Computed values

According to rev-vdW-DF2, TiF adsorbed on C-precovered (10.7 nm⁻²) Al-terminated Al3Ti(110) (supercell area of 1.4 nm²) (remark: the surface itself rearranges; the layer has a lower arrangement that the search missed; may include a further rebuilding of the surface) has a shortest bond from adsorbate Ti to surface Al of 2.60 Å, a shortest bond from adsorbate Ti to surface Ti of 3.18 Å, a shortest bond from adsorbate F to surface Al of 1.78 Å and a Ti-F bond length within the adsorbate of 2.09 Å.